Compound & Case & Method & Remark & Result \\
\hline
Re(0001) with 5.7 Cl per nm² on its terrace & etch step *ReCl3 + *Cl → ReCl4(g) (the Re is an adatom, and takes Cl from the terrace), 1.05 nm² cell & r2SCAN+rVV10 & the open-shell product is less sure & ΔZPE of reaction with the products at infinite separation -0.04 eV \\
clean Ge(100) p(2×2) with asymmetric dimers & etch step (*Ge)2(*GeBr)GeBr → (*Ge)2GeBr2 + *Ge (Br moving from its neighbour; once the site has reacted with 1 Br2), 1.28 nm² surface cell & r2SCAN+rVV10 & other bonds change too; the product isn't quite the equation's & zero-point correction to the reaction energy -0.01 eV \\
H-covered Si(001)-(2×1) with rebonded SB step edges, apart from the reacting sites & reaction SbH3(g) → SbH2* + H* (dissociative adsorption) at two neighbouring rebonded atoms at a step's foot (bare Si and bare Si), 4.73 nm² surface cell & r2SCAN+rVV10 & - & ΔZPE of reaction (separated reactants → product) 0.08 eV \\
fluorinated β-Ga₂O₃(010) with 11.6 F/nm² & ligand transfer F* + NbCl5 → Cl* + NbFCl4, which hands Cl to a top Ga atom (originally bonded to 3 F and 2 O), 1.37 nm² surface cell & r2SCAN+rVV10 & the ligand ends on another atom; the surface is metastable, as it has a lower form & zero-point energy correction to the reaction energy, from separated reactants to separated products 0.00 eV \\